DFT results

## carbon dioxide (CO$_2$) [P4$_2$/mnm], under 4 GPa
HSE06+D3 results
computed E$_{gap}$: 8.51 eV

## barium niobium iron sulfide (Ba$_3$NbFe$_2$S$_9$) [P-3m1]
DFT-HSE06 results
computed E$_{gap}$: 0.00 eV